Calculations on the (110) surface of LiNbIrAl in F-43m (6.5 Å film) with HISS (remark: doubtful) yield a work function of 3.67 eV.

With r2SCAN, we obtain for the (101) face of Al3Fe2Mn in P4/mmm, tetragonal (thickness t = 5.4 Å) (remark: doubtful) a work function of 4.34 eV.